Crystal & System & Method & Remark & Preferred charge state for a Fermi level at the valence band top of amorphous InGa$_{3}$Zn$_{2}$O$_{8}$ [e] & Stable charge state at the CBM of amorphous InGa$_{3}$Zn$_{2}$O$_{8}$ [e] \\
\hline
interstitial O near the interface of amorphous Al2O3 on amorphous InGa3Zn2O8 & 3.6 Å into the amorphous Al2O3 from interface 1, bonded to 1 Al + 1 O at charge +1, bonded to 4 Al at charge -2 & HSE06 & one site in one model; shallow levels aren't counted & 1 & -2 \\